Calculated properties

the reaction cyclo[C(CF3)CHC(CF3)OSiHO]* → SiHOC(CF3)(CHC(CF3)(O))* on Ir(111)
functional: rev-vdW-DF2
Si–O distance in the transition state, breaking bond: 2.45 angstrom
abs(ν_imag) at the TS, rigid slab: 40 1/cm
net adsorbate charge at the transition state from Bader analysis: 0.16 e
change in forward activation energy on including zero-point energy: -0.04 eV